DFT results

ordered MgS0.5Te0.5(1 1 0) surface [I-42d] (10.7 Å film) was studied in HISS, where its ionization energy equals 6.62 eV.
Within PBEsol, Ge2Bi2Se5(0 1 0) surface [Cm] (5.7 Å film) is found to have an ionization energy of 4.59 eV.
Within N12-SX, a film, in (100) orientation, of barium copper sulfur fluoride (BaCuSF) (about 8 Å thick, with Br for the outermost F) is found to have an ionization energy of 5.26 eV.
Na3Sr2CaSb2Bi(0 1 0) surface [Amm2] (13.9 Å film) was studied in AM05, where its ionization energy equals 1.94 eV.
Within r2SCAN, delta-Zr3Y4O12(0001) surface (8.8 Å film) is found to have an ionization energy of 6.96 eV.
Within vdW-DF-cx, ZnMg2S2Se(1 1 0) surface [Cmc21] (12.0 Å film) is found to have an ionization energy of 6.42 eV.
A (001) film of Ba4PbAt4 (about 11 Å thick (on the ordered crystal's own axes), with I for the outermost At) was studied in WC, where its ionization energy equals 3.09 eV.
The (0 1 0) surface of sodium bismuth niobium oxide (NaBi2NbO6) [P21/c] (12.1 Å film) was studied in r²SCAN+D3(BJ)-ATM, where its ionization energy equals 5.97 eV.
A 2D slab of plutonium tribromide (PuBr3) [Cmcm] (1 layer) was studied in LDA+U, where its ionization energy equals 7.02 eV.
Within MS0, the (001) surface of gamma-MnO2 [C2/m] (19.6 Å film) (remark: not the ground state) is found to have an ionization energy of 7.48 eV.
The (0 0 1) surface of lead tin selenide (PbSnSe2) [P4/nmm] (12.1 Å film) was studied in LDA, where its ionization energy equals 4.24 eV.
Within MS2, a 2D slab of InBiSb2Te6 (remark: doubtful) is found to have an ionization energy of 5.13 eV.
cubic tin monotelluride(11-20) surface (13.3 Å film) was studied in PBEsol, where its ionization energy equals 4.44 eV.
Zn2Cd3S3Se2(1 0 0) surface [Imm2] (8.1 Å film) was studied in PBEsol, where its ionization energy equals 5.72 eV.
The (010) surface of K2CdSbH [P21/m] (9.6 Å film) was studied in AM05, where its ionization energy equals 2.96 eV.
Within rev-vdW-DF2, a 2D slab of TiGeTe6 [C2/m] (1 layer) is found to have an ionization energy of 4.99 eV.